Computed values

Task: estimate the transition-state theory with Eckart tunneling on ωB97M-V//ωB97X-D3(BJ) result for the gas-phase reaction Hf(CH3O)(MeCp)2(CH3) + HOSiH2OSiH2OH → Hf(OSiH2OSiH2OH)(CH3O)(MeCp)(CH3) + MeCpH (path: direct proton transfer from the second OH; second reactant: a molecular model of a pair of neighbouring silanols; surface modeled: silica; MeCpH: 1-methylcyclopentadiene) (remark: not checked against measurements; part of the path wasn't followed, so the barrier may be higher).
Answer: log10 of the reaction probability per collision (100 °C, high-pressure limit) -11.8, log10 of the reaction probability per collision (200 °C, high-pressure limit) -11.1, log10 of the reaction probability per collision (300 °C, high-pressure limit) -10.5 and log10 of the reaction probability per collision (400 °C, high-pressure limit) -10.1

Task: estimate the r2SCAN result for a Ga atom (bonded to 4 O; 3.90 Å from the defect) at interstitial H (charge +1; as a hydroxyl; nearest metals Zn at 2.3 Å, Ga at 2.4 Å, Ga at 2.9 Å, Zn at 3.0 Å and Ga at 3.1 Å) in non-crystalline Ga-Zn oxide of metal composition Ga:Zn = 2:1 (remark: not checked against measurements; a learned potential made the glass; includes a lasting rearrangement of the glass; without the cell's charged background, about 0.2 eV higher per unit of positive charge; with the core hole its sign may differ).
Answer: initial-state Ga 1s binding-energy shift (relative to its element's mean in the defect-free film) 0.69 eV and initial-state Ga 1s binding-energy shift (relative to the same atom without the defect) 0.07 eV

Q: What does DD-r2SCAN give for the C-Mg pair (CB–MgB) in BN (boron nitride) (#216) (lowest-energy configuration for each charge state) (remark: not checked against measurements)?
A: The transition level above valence band (+1/0) is 0.42 eV, the pressure coefficient of the transition level's height above the valence band (+1/0) is 0 meV/GPa and the pressure coefficient of the transition level's depth below the conduction band (+1/0) is 4 meV/GPa.

Task: estimate the HSE06 ΔSCF on r2SCAN+rVV10 geometries result for a Si atom (in C10H28GeO2SbSi2; bonded to 3 C and Sb; one of 2 alike) of the adsorbed product of the step O-Ge(OEt)3* + Sb(SiMe3)3 → O-Ge(OEt)2(Sb(SiMe3)2)* + SiMe3(OEt) (earlier: Ge(OEt)4 binds at O-H and loses OEt as EtOH) on α-cristobalite SiO2(101) with 4.9 single silanols per nm² (coverage 0.61 per nm²) (remark: its lab check passed, but had no case like this; the product may have lower forms; less sure, as electrons probably drifted into a level that the hole pulls down).
Answer: core-level Si 2p3/2 binding energy (from the vacuum level of the adsorbate-free surface, calibrated to one measured line) 105.88 eV and core-level Si 2p3/2 binding-energy shift (relative to the substrate's own line) -2.81 eV